Calculated properties

According to DFT-r2SCAN, CaMg2AlN3 (P63/mmc, hexagonal) has an energy of formation of -1.03 eV/atom. At the r2SCAN+U level, FeGeF8 (C2/m) shows an energy above competing phases of 30 meV/atom.